DFT results

* tetragonal Fe6Ga2C (space group P4/mmm, #123): r²SCAN maximum local moment m_max 2.75 Bohr magnetons, magnetization 0.61 T, modulus of the electron spin polarization P(EF) 8 %, ferromagnetic stabilization energy relative to the lowest competing magnetic order -26 meV per magnetic atom
* Ag16Hg8Ge7WS32 (space group P1): r²SCAN formation energy -0.29 eV per atom
* Hf3Cu4 (space group I4/mmm), (110) surface: r²SCAN (remark: on (110), with the saddle 1.02 eV below the gas) energy barrier for dissociating gaseous H2O on the surface (r²SCAN) 0.00 eV
* Y2SiO5 (space group C2/c): r²SCAN crystal density 4.18 g cm⁻³, formation energy ΔEcp relative to the most competing phases 35 meV/atom, atomisation energy per atom 7.01 eV per atom; vs experiment: Y2SiO5 (monoclinic C2/c): density 4.44 g/cm³ (single crystal)